DFT results

According to r²SCAN+rVV10, interstitial Mo in In3AlAs4 [P-43m] (an ordered alloy) has a closest molybdenum–aluminum distance, charge state +3 of 2.76 Å and a closest molybdenum–aluminum distance, charge state +2 of 2.61 Å.